Computed values

* SnGeO₄ (space group Pnc2, no. 30): LDA (VWN) (remark: doubtful: it includes the strain energy of another functional's geometry) energy relative to the composition-weighted average of SnO₂ and GeO₂ in their Pbcn forms 35.57 meV per atom